Ba5S4Te [I4/m] was studied in DFT (r2SCAN) (remark: doubtful), where its mean electron mass equals 0.44 m_e.